First-principles data

Crystal & Symmetry & System & Theory & Net spin on all the Hf atoms [electrons] & Net spin on all the Lu atoms [electrons] & Net spin on all the O atoms [electrons] & Net spin on all the Ti atoms [electrons] \\
\hline
monoclinic HfO2 & P21/c & Lu on Hf's site next to Ti on Hf's site, charge 0, spin 1/2, about C1 symmetry & DD-PBE0 on HSE06 geometries & -0.02 & 0.00 & 1.06 & -0.03 \\